With DFT-PBE, we obtain for In2NAs [Pmn21] (ε_biax = +2.4% in the (001) plane) a lowest optical phonon frequency at Γ (imaginary shown as negative) of 42.06 cm-1. With r²SCAN+D4, we obtain for Al7GaN8 [Pmm2] a mean atomic volume of 10.5 Å^3/atom. With SevenNet-0 (machine-learned potential), we obtain for MoV2TaSe6 [R3] (ε_biax = +0.75% in the (0001) plane) a mean atomic volume of 20.5 Å^3/atom. With DFT-PBE, we obtain for AlGaO3 [R3c] a length of lattice vector a of 4.937 Å, a cell length c of 13.34 Å, a calculated density of 5.120 g/cm^3 and an average nearest-neighbor distance ⟨d_NN⟩ of 1.901 Å. Calculations on VK5O4 [Pmmn] with PBE+U yield a heat of formation of -1.69 eV per atom. Calculations on Ag7InO4 [R-3m] with DFT-PBEsol yield a CBM effective mass of 0.22 m_0. Calculations on C-type Lu2Si2O7 (ε_biax = +1% in the (010) plane) with MACE-MPA-0 (machine-learned potential) yield a strain energy of 2.043 meV atom⁻¹ and a direction-averaged in-plane stress σ_ip (positive for tension) of 2.561 GPa. With DFT (r2SCAN), we obtain for BiZrBaNaO6 [P42/mmc] (remark: doubtful) a CBM effective mass of 0.34 m_0. With rVV10, we obtain for NiBr2 [P-3m1] (at 3 GPa) a computed band-gap energy of 0.51 eV. In the lab, NiBr2 (phase not stated) at ambient pressure shows a band gap of 3.5 eV (charge-transfer gap). Calculations on Cd3ZnS3Se [R3m] (+2.4% biaxial strain in the (10-10) plane) with DFT-PBE yield a mean atomic volume of 26.0 Å^3/atom. Calculations on rutile SnO2 [P42/mnm] (-3% uniaxial strain along [001]) with MACE-MPA-0 (machine-learned potential) (remark: without LO-TO splitting) yield a highest-frequency Γ mode without LO–TO splitting of 713 cm-1. When unstrained SnO2 (rutile, P42/mnm) is measured, the highest zone-centre phonon is 782 cm⁻¹ (single crystal, B2g). With SevenNet-l3i5 (machine-learned potential), we obtain for Hf2Nb2TaC5 [R3m] a bulk modulus K of 278 GPa. With MACE-MPA-0 (machine-learned potential), we obtain for Li2LaIn [Fm-3m] a mean atomic volume of 22.2 Å^3/atom. Calculations on CsCl-type CsI with hybrid DFT (HSE06) yield a computed band-gap energy of 4.68 eV. Experiment gives it a band gap of 6.37 eV. With DFT-PBEsol, we obtain for InScAl2O6 [Cm] a mean atomic volume of 10.8 Å^3/atom. With r²SCAN+rVV10, we obtain for BaSr2Ti3O9 [P4/mmm] (remark: doubtful) a hole effective mass (harmonic mean over directions) of 1.211 m_0. With r²SCAN+D3(BJ), we obtain for ZnAu2SiSe4 [I-4] a computed minimum vertical band gap of 0.256 eV. Calculations on Ga3InAl2Sb6 [P31m] (ε_biax = +1.2% in the (0001) plane) with DFT-PBEsol yield a strain energy of 2.861 meV atom⁻¹ and a direction-averaged in-plane stress σ_ip (positive for tension) of 1.311 GPa. With SevenNet-l3i5 (machine-learned potential), we obtain for Co3LaSi2 [P6/mmm] a bulk modulus K of 151 GPa. With DFT-PBEsol, we obtain for InScN2 [P3m1] a static k value of 13.1. With DFT-PBEsol, we obtain for Co6PdNi [Pm] (-4.5% biaxial strain in the (001) plane, other dimensions held) (remark: doubtful) a strain energy of 93.17 meV atom⁻¹. Calculations on AlWMo [I4mm] with LAK yield a mean atomic volume of 15.9 Å^3/atom. Calculations on V4AlC3 MAX phase [P63/mmc] (+4.5% biaxial strain in the (0001) plane, other dimensions held) with DFT-PBEsol yield an average DOS within approximately ±0.4 eV of the Fermi level of 0.570 states/eV per atom. Calculations on In5GaBi6 [P-4m2] (-0.75% biaxial strain in the (100) plane) with DFT-PBEsol yield a cell length c of 14.36 Å, a calculated density of 9.287 g/cm^3, an average nearest-neighbor distance ⟨d_NN⟩ of 3.073 Å, a minimum first-shell distance around Ga of 3.025 Å, a distance from Ga to its farthest first-shell neighbor of 3.044 Å and an ε_zz (z normal to the (100) plane) of 0.764 %.